When a neutral Sn vacancy (V_Sn) (4-fold site) in intermetallic PdAu3In3Sn3 (P3m1) (30-atom cell) is calculated with HSE06 (remark: doubtful), the density of states within about 0.4 eV of the Fermi level is 0.324 states/eV per atom.